DFT results

Within PBEsol on HSE06 geometries, a substitutional Ni atom in diamond (C) (charge -1, spin 3/2, about Td symmetry, nucleus: C with 4 C at 1.50 to 1.55 Å, 2.56 Å from the atom with the most spin, mean of 12 alike) is found to have an isotropic ¹³C hyperfine coupling constant of -0.29 MHz, an anisotropic ¹³C HFC A_aniso (A∥ = A_iso + 2A_aniso) of 0.88 MHz and a Voronoi spin population of the atom of 0.017 electrons.
Within r²SCAN on HSE06 geometries, a Cu substitutional on Si in 3C-SiC in No. 216 (3C polytype, charge -1, spin 1, about C3v symmetry, nucleus: C with 3 Si at 1.82 Å and 1 Cu at 1.99 Å, 1.99 Å from the atom with the most spin) (remark: in a test radical the isotropic part was over 25% off the all-electron value) is found to have an isotropic ¹³C hyperfine coupling constant of -0.03 MHz and an anisotropic ¹³C HFC A_aniso (A∥ = A_iso + 2A_aniso) of -0.64 MHz.